Simulation summary

crystal  symmetry  case  functional  closest rhenium–nitrogen distance, charge state +3 [Å]  Re displacement from the ideal lattice site, charge state +3 [Å]  closest rhenium–nitrogen distance, charge state +2 [Å]  Re displacement from the ideal lattice site, charge state +2 [Å]  closest rhenium–nitrogen distance, charge state +1 [Å]  Re displacement from the ideal lattice site, charge state +1 [Å]
Si2CN4  Aea2, No. 41  rhenium substituting for carbon  r2SCAN meta-GGA  1.70  2.05  1.72  1.05  1.72  1.12